First-principles data

CaBiO<sub>2</sub>Br (No. 107); r²SCAN+rVV10; volume 19.3 Å³ per atom